Simulation summary

compound; space group; system; theory; result
CaY2Au2AgIn3; Imm2, orthorhombic; -; DFT-PBEsol; bulk modulus K 79 GPa
CuPtF6 (copper platinum fluoride); R-3, rhombohedral; Rh replacing Pt, 1 in 4; WC; "electronic DOS in a window of about ±0.4 eV centered on the Fermi energy 0.458 states/eV per atom; spin polarization around the Fermi energy -66.46 %; net spin magnetisation per cell 5 μ_B; largest atomic spin magnetic moment 0.664 μ_B"